Computed values

## Zr5C3As2 in R-3m, #166
r²SCAN results
mass density: 6.76 g cm⁻³
formation energy with respect to competing phases: 16 meV/atom
cohesive energy: 6.81 eV/atom
D(EF): 0.41 per eV per atom

## praseodymium ruthenium silicide (PrRu2Si2) in I4/mmm, #139, (0 0 1) surface plane
r²SCAN results
surface energy γ: 1.5 J m⁻²